Computed values

formula; space group; case; functional; remark; energy of substitution [eV]
titanium nitride; -; substitutional Ga on the Ti site, 1 in every 16 substituted; PET-OMAD-S (machine-learned potential); -; 4.18
MnPd9Au2; P4/mmm, #123; substitutional Ag on the Au site, 1 in every 4 substituted; PBEsol; -; 0.14
Ta3W3C2N4; P3m1, #156; substitutional P on the N site (site 3 of 4), 1 in every 16 substituted; r2SCAN; -; 2.77
In2B5N7; Cm, #8; substitutional Ga on the B site (site 4 of 5), 1 in every 15 substituted; r2SCAN+rVV10; -; 1.18
Mn2FeMoO6; R3, #146; substitutional P on the O site (site 1 of 2), 1 in every 24 substituted; PBEsol; doubtful; 3.96
Nb3Au2; I4/mmm; Cu substituting for Au, 1 in 10; r2SCAN-L; doubtful: it includes the strain energy of another functional's geometry; 0.42
ZrTi2N3; P-3m1, #164; substitutional Bi on the Zr site, 1 in every 8 substituted; r2SCAN+rVV10; -; 8.29
δ-Pd2Al3; -; substitutional Rh on the Al site (6-fold site), 1 in every 27 substituted; r2SCAN+SOC; doubtful: it includes the strain energy of another functional's geometry; 2.36